DFT results

When L21 Cu2HfAl is calculated with DFT (r2SCAN) (remark: not checked against measurements), the electron-phonon coupling constant λ is 0.332, the transport electron-phonon coupling constant λ_tr is 0.386 and the logarithmic average phonon energy ω_log is 12.2 meV. We ran DFT (r2SCAN) on Li2PtGa in F-43m (remark: not checked against measurements) and found that its electron-phonon coupling constant λ is 0.433, its transport electron-phonon coupling constant λ_tr is 0.442 and its logarithmic average phonon energy ω_log is 13.1 meV. When Re3N in P-6m2 is calculated with RPBE (remark: not checked against measurements), the electron-phonon coupling constant λ is 0.487, the transport electron-phonon coupling constant λ_tr (along a) is 0.523, the transport electron-phonon coupling constant λ_tr (along c) is 0.528 and the logarithmic average phonon energy ω_log is 23.3 meV. When Mg2Cu in Fddd (a shortest, b intermediate, c longest) is calculated with RPBE (remark: not checked against measurements), the electron-phonon coupling constant λ is 0.201, the transport electron-phonon coupling constant λ_tr (along a) is 0.186, the transport electron-phonon coupling constant λ_tr (along b) is 0.192, the transport electron-phonon coupling constant λ_tr (along c) is 0.186 and the logarithmic average phonon energy ω_log is 17.5 meV. When YAu2 in I4/mmm is calculated with RPBE (remark: not checked against measurements), the electron-phonon coupling constant λ is 0.224, the transport electron-phonon coupling constant λ_tr (along a) is 0.245, the transport electron-phonon coupling constant λ_tr (along c) is 0.208 and the logarithmic average phonon energy ω_log is 8.91 meV. In the lab, W (Im-3m) shows an electron–phonon coupling constant of 0.29 (empirical value). When W is calculated with DFT-PBEsol (remark: not checked against measurements), the electron-phonon coupling constant λ is 0.299, the transport electron-phonon coupling constant λ_tr is 0.292 and the logarithmic average phonon energy ω_log is 19.3 meV. We ran DFT-PBEsol on Nb2SnC MAX phase in P63/mmc (remark: not checked against measurements) and found that its electron-phonon coupling constant λ is 0.404, its transport electron-phonon coupling constant λ_tr (along a) is 0.428, its transport electron-phonon coupling constant λ_tr (along c) is 0.452 and its logarithmic average phonon energy ω_log is 23.5 meV. When B2 PdCu is calculated with RPBE (remark: not checked against measurements), the electron-phonon coupling constant λ is 0.102, the transport electron-phonon coupling constant λ_tr is 0.153 and the logarithmic average phonon energy ω_log is 11.8 meV. We ran DFT-PBEsol on CsCl-type RuGa (remark: not checked against measurements) and found that its electron-phonon coupling constant λ is 0.556, its transport electron-phonon coupling constant λ_tr is 0.646 and its logarithmic average phonon energy ω_log is 14.6 meV. When RhTe in P63/mmc is calculated with RPBE (remark: not checked against measurements), the electron-phonon coupling constant λ is 0.660, the transport electron-phonon coupling constant λ_tr (along a) is 0.650, the transport electron-phonon coupling constant λ_tr (along c) is 0.906 and the logarithmic average phonon energy ω_log is 10.3 meV. We ran r²SCAN + spin-orbit coupling on NiCuSb2 in P-3m1 (remark: not checked against measurements) and found that its electron-phonon coupling constant λ is 0.299, its transport electron-phonon coupling constant λ_tr (along a) is 0.309, its transport electron-phonon coupling constant λ_tr (along c) is 0.321 and its logarithmic average phonon energy ω_log is 12.8 meV.